Computed values

the gas-phase reaction Ca(guan)2 → Ca(guan) + guan, guan: N,N'-diisopropyl-2-dimethylamidoguanidinato
functional: ωB97M(2)//PBE0-D3(BJ)
remark: not checked against measurements
bond dissociation enthalpy at 298 K: 416.2 kJ/mol

gas-phase reaction InCl2(SMe) → InCl2 + SMe
functional: r2SCAN-D4//PBE0-D3(BJ)
remark: not checked against measurements
bond dissociation enthalpy at 298 K: 257.5 kJ/mol

the gas-phase reaction MoCl(OH)4 → Mo(OH)4 + Cl
functional: ωB97M-V//PBE0-D3(BJ)
bond dissociation enthalpy at 298 K: 311.6 kJ/mol
Gibbs energy of reaction at 298 K and 1 bar: 266 kJ/mol
Gibbs energy of reaction at 500 K and 1 bar: 235 kJ/mol
Gibbs energy of reaction at 700 K and 1 bar: 205 kJ/mol

gas-phase reaction YBr → Y + Br
functional: CCSD(T)//PBE0-D3(BJ)
remark: not checked against measurements; the program warned about an electronic state
bond dissociation enthalpy at 298 K: 446.4 kJ/mol

gas-phase reaction Cu(Me-amd) → Cu + Me-amd, Me-amd: N,N'-dimethylacetamidinato
functional: ωB97M-V//PBE0-D3(BJ)
remark: not checked against measurements
bond dissociation enthalpy at 298 K: 258.9 kJ/mol
Gibbs energy of reaction at 298 K and 1 bar: 222 kJ/mol
Gibbs energy of reaction at 500 K and 1 bar: 195 kJ/mol
Gibbs energy of reaction at 700 K and 1 bar: 169 kJ/mol

gas-phase reaction Mg(dmamp)2 → Mg(dmamp) + dmamp, dmamp: 1-dimethylamino-2-methyl-2-propoxo
functional: PBE0-D3(BJ)
remark: not checked against measurements
bond dissociation enthalpy at 298 K: 458.0 kJ/mol
reaction entropy at 298 K and 1 bar: 228 J/(mol K)

the gas-phase reaction Y(dmae)3 → Y(dmae)2 + dmae, dmae: 2-dimethylaminoethoxo
functional: PBE0-D3(BJ)
remark: not checked against measurements; the functionals disagree widely
bond dissociation enthalpy at 298 K: 500.8 kJ/mol
reaction entropy at 298 K and 1 bar: 219 J/(mol K)

the gas-phase reaction GeCl3Br → GeCl2Br + Cl
functional: PBE0-D3(BJ)
bond dissociation enthalpy at 298 K: 357.5 kJ/mol
reaction entropy at 298 K and 1 bar: 151 J/(mol K)

gas-phase reaction PbH3 → PbH2 + H
functional: ωB97M(2)//PBE0-D3(BJ)
bond dissociation enthalpy at 298 K: 134.9 kJ/mol

gas-phase reaction InMe2(CH2tBu) → InMe2 + CH2tBu
functional: r2SCAN-D4//PBE0-D3(BJ)
remark: not checked against measurements
bond dissociation enthalpy at 298 K: 226.4 kJ/mol

gas-phase reaction TeMe(tBu) → TeMe + tBu
functional: ωB97M-V//PBE0-D3(BJ)
remark: spin-orbit coupling is treated only roughly
bond dissociation enthalpy at 298 K: 191.7 kJ/mol
Gibbs energy of reaction at 298 K and 1 bar: 137 kJ/mol
Gibbs energy of reaction at 500 K and 1 bar: 100 kJ/mol
Gibbs energy of reaction at 700 K and 1 bar: 64 kJ/mol

gas-phase reaction Cr(dmp)3 → Cr(dmp)2 + dmp, dmp: 3-dimethylaminopropyl
functional: ωB97M(2)//PBE0-D3(BJ)
remark: not checked against measurements
bond dissociation enthalpy at 298 K: 172.2 kJ/mol

gas-phase reaction AlMe2(NMe2) → AlMe2 + NMe2
functional: ωB97M(2)//PBE0-D3(BJ)
remark: not checked against measurements
bond dissociation enthalpy at 298 K: 405.7 kJ/mol

gas-phase reaction SiH3(NiPr2) → SiH3 + NiPr2
functional: CCSD(T)//PBE0-D3(BJ)
remark: not checked against measurements
bond dissociation enthalpy at 298 K: 366.0 kJ/mol

gas-phase reaction InH2(hmds) → InH2 + hmds, hmds: bis(trimethylsilyl)amido
functional: CCSD(T)//PBE0-D3(BJ)
remark: not checked against measurements
bond dissociation enthalpy at 298 K: 354.7 kJ/mol

gas-phase reaction Zr(SH)4 → Zr(SH)3 + SH
functional: CCSD(T)//PBE0-D3(BJ)
remark: not checked against measurements
bond dissociation enthalpy at 298 K: 369.4 kJ/mol